First-principles data

hybrid DFT (HSE06) run on Mg2LaPd in Cmcm, (100) surface, 10.7 Å film finished: electron work function = 3.18 eV
DFT (PBEsol) run on Ta8Sn in I4/mmm, (100) surface, 9.8 Å film finished: density of electronic states g(E) within roughly 0.2 eV on either side of the Fermi level = 1.122 states/eV per atom
r2SCAN+D3(BJ)-ATM run on rhombohedral TaTe2H in R3m, no. 160, bismuth atom occupying a tellurium lattice site (site 2 of 2), 1 out of 32 finished: substitutional energy = 1.83 eV
DFT (r2SCAN) run on Co3NiSi2 in Pmn21, neutral Co-on-Si antisite (next to 7 Co and 3 Ni), 24-atom cell finished: average outward breathing displacement of the defect's nearest neighbours = 0.014 angstrom, maximum host-atom displacement = 0.058 angstrom
DFT (r2SCAN) run on orthorhombic NaH3Si2O6 in Fdd2, no. 43 finished: ε_s = 5.0
PET-MAD-S 1.6 (machine-learned potential) run on TiTaMo3 in Fmm2, (010) surface, 4.5 Å film finished: surface energy σ = 2.59 J m⁻²
HSE03 run on Cr2CoGaO6 in R3, Ni substituting for Co, 14.3% Ni (remark: doubtful) finished: theoretical widest DOS gap near the Fermi level E_F = 1.545 eV, theoretical energy gap between occupied and unoccupied states = 0.936 eV, total spin magnetic moment of the cell = 39 Bohr magnetons, largest atomic spin magnetic moment = 2.881 Bohr magnetons
DFT (PBEsol) run on Ti13Si3 in Pmm2, neutral Ti vacancy (site 7 of 9), 32-atom cell, Si-rich finished: E_form = 1.18 eV
hybrid DFT (HSE06) run on monoclinic ditin trisulfide in P21/m, no. 11, two-dimensional crystal, 1-layer finished: CBM depth below vacuum = 4.40 eV; vs lab value: Sn2S3 (Pnma): electron affinity 3.56 eV (single crystal, 300 K, XPS and IPES)
TASK run on LiNbO3-type lithium metatantalate, rhodium atom occupying a tantalum lattice site, 1 out of 8 finished: total spin magnetic moment of the cell = 2 Bohr magnetons, largest atomic spin magnetic moment = 1.084 Bohr magnetons
MACE-MPA-0 (machine-learned potential) run on monoclinic IrAu2Zn5 in C2/m, no. 12, neutral gold vacancy, pure-element reservoirs, 32-atom supercell finished: E_form = 0.46 eV
hybrid DFT (HSE06) run on tetragonal Mg4ScSe5(100) surface in I4/mmm, no. 139, 5.8 Å thick film (remark: doubtful) finished: density of electronic states g(E) within roughly 0.2 eV on either side of the Fermi level = 0.253 states/eV per atom
DFT (PBEsol) run on orthorhombic Cs2As3 in Fmmm, no. 69, neutral native arsenic interstitial, 30-atom simulation cell (remark: doubtful) finished: total spin magnetic moment of the cell = 0.105 Bohr magnetons, largest atomic spin magnetic moment = 0.013 Bohr magnetons
DFT (r2SCAN) run on tetragonal HfCu2 in I4/mmm, no. 139 finished: density of electronic states g(E) within roughly 0.2 eV on either side of the Fermi level = 0.469 states/eV per atom, average v_F = 2.873 10⁵ m/s
DFT (PBEsol) run on hexagonal Na6WP4 in P63mc, no. 186, arsenic atom occupying a phosphorus lattice site (7-fold site), 1 out of 16 finished: substitutional energy = 0.12 eV
HSEsol run on monoclinic RhTeCl in C2/m, no. 12, two-dimensional crystal, 3L finished: valence band maximum below the vacuum level = 6.05 eV
DFT (r2SCAN) run on orthorhombic Fe6B2Ge in Immm, no. 71, aluminum atom occupying a boron lattice site (next to 1 B and 8 Fe), 1 out of 8 finished: density of electronic states g(E) within roughly 0.4 eV on either side of the Fermi level = 0.606 states/eV per atom, spin polarization near the Fermi level = -37.89 %, total spin magnetic moment of the cell = 53.03 Bohr magnetons, largest atomic spin magnetic moment = 2.612 Bohr magnetons
DFT (LDA) run on cubic MgCu6O8 in Fm-3m, no. 225 finished: density of electronic states g(E) within roughly 0.4 eV on either side of the Fermi level = 0.441 states/eV per atom
optPBE-vdW run on rhombohedral Hf2MoFe3 in R-3m, no. 166, neutral molybdenum vacancy, 24-atom simulation cell (remark: not the ground state) finished: density of electronic states g(E) within roughly 0.4 eV on either side of the Fermi level = 1.048 states/eV per atom, spin polarization near the Fermi level = -8.53 %, total spin magnetic moment of the cell = 15.17 Bohr magnetons, largest atomic spin magnetic moment = 1.637 Bohr magnetons
DFT (PBEsol) run on monoclinic TiGaF5 in C2/c, no. 15, lanthanum atom occupying a titanium lattice site, 1 out of 4 finished: average bond length at the dopant site (6 nearest neighbors) = 2.343 angstrom, relative variation of the volume per atom = 0.609 %
hybrid DFT (HSE06) run on orthorhombic MgFeAlO4 in Imma, no. 74 (remark: not the ground state) finished: theoretical band-gap energy = 3.96 eV
DFT (r2SCAN) run on orthorhombic Ag2AsSe3(010) surface in Imm2, no. 44, 18.0 Å thick film finished: mean nearest-neighbour distance = 2.473 angstrom, height difference between the highest and lowest nuclei in the film = 16.04 angstrom, closest atom–atom distance = 2.337 angstrom
r2SCAN+rVV10 run on Y2TeS in R3m, (11-20) surface, 5.9 Å film finished: density of electronic states g(E) within roughly 0.2 eV on either side of the Fermi level = 0.573 states/eV per atom
SevenNet-0 (machine-learned potential) run on tetragonal CaLaCo4P4(101) surface in P4/mmm, no. 123, 14.2 Å thick film finished: surface energy σ = 0.83 J m⁻²